Within PBEsol, TaSc₃O₇ (C222₁) is found to have a conduction-band effective mass of 1.52 mₑ.